(-111) face of bare monoclinic HfO2, ordered monolayer of the thiol C11H25NS (R-SH → RS* + H*, R = 11-aminoundecyl, H* on a surface anion), 4.58 molecules per nm², 2 per cell; rev-vdW-DF2 (remark: this kind of calculation missed its lab check; such tilts were far too large; protons moved, so the layer isn't quite the equation's product); avg. tail tilt vs. surface normal 41.5 deg